When cubic elemental chromium [No. 229] (-1% biaxial strain in the (001) plane) is calculated with MEAM (force field), the energy difference ΔE with respect to the unstrained lattice is 2.887 meV atom⁻¹ and the average in-plane stress (tensile positive) is -3.886 GPa.

When tetragonal PdFr2F5 [No. 123] (+1% biaxial strain in the (001) plane, other dimensions held) is calculated with PET-MAD-S 1.6 (machine-learned potential), the energy difference ΔE with respect to the unstrained lattice is 0.786 meV atom⁻¹ and the average in-plane stress (tensile positive) is 0.573 GPa.

When monoclinic Bi4Sc2Ba3 [No. 12] (+1.5% biaxial strain in the (100) plane, other dimensions held) is calculated with DFT (PBEsol), the energy difference ΔE with respect to the unstrained lattice is 2.972 meV atom⁻¹ and the average in-plane stress (tensile positive) is 0.910 GPa.

When orthorhombic Zn3Cu2PdSc2Hf [No. 38] (+0.75% biaxial strain in the (001) plane) is calculated with PET-OMat-S (machine-learned potential), the energy difference ΔE with respect to the unstrained lattice is 0.836 meV atom⁻¹ and the average in-plane stress (tensile positive) is 1.059 GPa.

We ran CHGNet 0.3.0 (machine-learned potential) on triple perovskite barium nickel niobate (-2.25% uniaxial strain along [11-20], other dimensions held) and found that its energy difference ΔE with respect to the unstrained lattice is 4.833 meV atom⁻¹ and its tension-positive uniaxial stress is -4.919 GPa.

When tetragonal CuAgCs2Br6 [No. 139] (+3% biaxial strain in the (001) plane, other dimensions held) is calculated with r2SCAN meta-GGA, the energy difference ΔE with respect to the unstrained lattice is 7.605 meV atom⁻¹ and the average in-plane stress (tensile positive) is 1.164 GPa.

We ran PET-OMat-S (machine-learned potential) on PtB [I4/mmm] (+5.4% shear strain between [110] and [001]) and found that its energy difference ΔE with respect to the unstrained lattice is 6.469 meV atom⁻¹ and its shear stress component is 2.717 GPa.

We ran r2SCAN meta-GGA on orthorhombic ordered Nb3Al0.5Ga0.5C [No. 38] (+2% biaxial strain in the (010) plane) and found that its energy difference ΔE with respect to the unstrained lattice is 9.660 meV atom⁻¹ and its average in-plane stress (tensile positive) is 5.047 GPa.

When monoclinic PbGe3Se6 [No. 6] (+4.5% shear strain between [100] and [010]) is calculated with r2SCAN+rVV10 (remark: doubtful), the energy difference ΔE with respect to the unstrained lattice is 3.808 meV atom⁻¹.

When Co5Pd [P4/mmm] (-1.5% biaxial strain in the (110) plane) is calculated with DFT (PBEsol) (remark: doubtful), the energy difference ΔE with respect to the unstrained lattice is 4.903 meV atom⁻¹.

We ran PET-OMat-S (machine-learned potential) on monoclinic FeCaOTe [No. 11] (-2% biaxial strain in the (001) plane) and found that its energy difference ΔE with respect to the unstrained lattice is 7.979 meV atom⁻¹ and its average in-plane stress (tensile positive) is -2.944 GPa.

When monoclinic WPO4F [No. 15] (-1% biaxial strain in the (001) plane) is calculated with PET-OMat-S (machine-learned potential), the energy difference ΔE with respect to the unstrained lattice is 1.153 meV atom⁻¹ and the average in-plane stress (tensile positive) is -1.244 GPa.